Calculated properties

Within HSE, interstitial H in amorphous In-Sn oxide (In:Sn = 5:1) (155-atom sample no. 6, Fermi level at the conduction band minimum, against ½H2) (remark: a learned potential made the glass; not checked against measurements; includes a lasting rearrangement of the glass) is found to have a formation energy of a hydroxyl with two nearby trapped electrons at the most stable site in charge state -1 of 0.94 eV.
Within HISS, interstitial H in amorphous In-W-O with an In/W atomic ratio of 5/1 (165-atom sample no. 2, Fermi level at the conduction band minimum, against ½H2) (remark: a learned potential made the glass; not checked against measurements) is found to have a formation energy E^f[X^q] of the lowest-energy site, q = +1 of -0.71 eV and a defect formation energy at the lowest-energy site (q = -1, only the hydride counted for q = -1) of 0.00 eV.